First-principles data

## Sc2LaAlO6 [R3], Cd substituting for Al, 1 in 4
WC results
remark: doubtful: a missing or small moment may come from starting with too little spin, or none
cell spin magnetic moment: 0.000 μ_B
maximum site-projected spin moment: 0.000 μ_B

## MoS$_{2}$Se$_{2}$W [No. 156], Bi$_{\mathrm{Se}}$ center (next to 3 W), 1 in every 8 substituted
PBE+D3(BJ) results
remark: doubtful: the moment doesn't fit the electron count, so bands are partly filled on this k-mesh
cell spin magnetic moment: 0.626 μ_B
maximum site-projected spin moment: 0.087 μ_B

## trilithium arsenide [No. 225], Vac$_{\mathrm{Li}}^{×}$ center (next to 8 Li), 64-site supercell
PW91 results
remark: doubtful
cell spin magnetic moment: 0.001 μ_B
maximum site-projected spin moment: 0.000 μ_B

## 3C-germanium carbide, N$_{\mathrm{C}}$ center, 1 in every 16 substituted
DFT (PBEsol) results
remark: doubtful
cell spin magnetic moment: 0.000 μ_B
maximum site-projected spin moment: 0.000 μ_B

## Al$_{3}$GaN$_{4}$ [No. 26], Vac$_{\mathrm{N}}^{×}$ center (site 1 of 4), 32-site supercell
HSEsol results
remark: doubtful
cell spin magnetic moment: 0.500 μ_B
maximum site-projected spin moment: 0.047 μ_B

## CdHgSTe [R3m], Sb substituting for Te, 1 in 7
DFT (PBE) results
remark: doubtful
cell spin magnetic moment: 0.232 μ_B
maximum site-projected spin moment: 0.095 μ_B

## Al$_{6}$N$_{5}$P [No. 8], Vac$_{\mathrm{Al}}^{×}$ center (site 2 of 6), 36-site supercell
DFT (PBEsol) results
cell spin magnetic moment: 1 μ_B
maximum site-projected spin moment: 0.646 μ_B

## GeO$_{4}$Si [No. 4], F$_{\mathrm{i}}^{×}$ center, 24-site supercell
PBEsol+D3(BJ) results
cell spin magnetic moment: 1 μ_B
maximum site-projected spin moment: 0.601 μ_B